Calculated properties

| formula | symmetry | theory | remark | Cu2HgSnSe2Te2–Cu2ZnSnSe2Te2 mixing energy (Fmm2 endmembers as reference) [meV/atom] |
|---|---|---|---|---|
| Cu4ZnHgSn2Se4Te4 | Amm2 | HSE | doubtful: it includes the strain energy of another functional's geometry | 3.794 |